At the LDA level, yttrium indate (R32, rhombohedral) shows an electron effective mass of 0.33 m_e.